crystal & symmetry & case & functional & remark & result \\
\hline
LaCoO3 & R-3c & element: O, temperature: 1200, vacancies: 2 & PET-MAD, by classical dynamics & an upper limit & log₁₀ of the oxygen self-diffusion coefficient (or its upper limit) from molecular dynamics with a universal machine-learning potential at 1200 K with 2% of O sites vacant -8.20 cm²/s; log₁₀ O-ion conductivity (or upper bound) at 1200 K with 2% O vacancies from MD with a universal interatomic potential -2.69 S/cm \\
barium carbonate & #160 & element: O, temperature: 1200, vacancies: 2 & PET-MAD, by classical dynamics & an upper limit & log₁₀ of the oxygen self-diffusion coefficient (or its upper limit) from molecular dynamics with a universal machine-learning potential at 1200 K with 2% of O sites vacant -6.19 cm²/s \\